Computed values

monoclinic BaW₂O₆ (C2/m, No. 12); HSE06 hybrid DFT; theoretical bandgap: 2.5 eV
AgCd2AlTe4 (I-42m); an optimally tuned hybrid with spin-orbit coupling; theoretical bandgap: 2.0 eV
monoclinic Mg₁₆Ti₇SnO₃₂ (C2, No. 5); r2SCANh; theoretical bandgap: 5.0 eV
takedaite (Ca₃(BO₃)₂); r2SCAN meta-GGA; theoretical bandgap: 5.7 eV
α-GeSe (Pnma); HSE06 hybrid DFT; theoretical bandgap: 1.1 eV [measured: band gap = 1.16 eV (orthorhombic)]
monoclinic RhAlGe (P2₁/m, No. 11); r2SCAN meta-GGA; theoretical bandgap: 0.0 eV
triclinic Rb₂In₂B₂P₄O₁₆(OH)₂ (P-1, No. 2); HSE06 hybrid DFT; theoretical bandgap: 6.3 eV
α-Hf, spin polarisation off; r2SCAN meta-GGA; theoretical bandgap: 0.0 eV [measured: Hf (hcp, P63/mmc): band gap = 0 eV (a metal, no gap)]
triclinic FeVMoO₇ (P-1, No. 2); HSE06 hybrid DFT; theoretical bandgap: 3.8 eV
Ba16Sn7CS32 (P1); DD-r2SCANH with r2SCAN's spin-orbit coupling; theoretical bandgap: 3.5 eV
cubic HfVF₆ (Fm-3m, No. 225); HSE06 hybrid DFT; theoretical bandgap: 3.9 eV
cubic ThMg₁₆Al₁₂ (I-43m, No. 217); r2SCAN meta-GGA; theoretical bandgap: 0.0 eV
BaSrHfSnO6 (F-43m); HSE06 hybrid DFT; theoretical bandgap: 5.9 eV
tetragonal Ba₃Zr₂O₇ (I4/mmm, No. 139); G0W0 with spin-orbit coupling; theoretical bandgap: 5.2 eV
orthorhombic SrSi₂ (Pnma, No. 62); HSE06 hybrid DFT; theoretical bandgap: 1.0 eV [measured: SrSi2 (SrSi2 type, P4332): band gap = 0.04 eV (thermal gap from carrier density at 180-300 K, Hall carrier density)]
stannite Cu2ZnGeS4 (I-42m); DD-RSH-CAM with spin-orbit coupling; theoretical bandgap: 2.2 eV [measured: band gap = 2.25 eV (stannite, 300 K, direct)]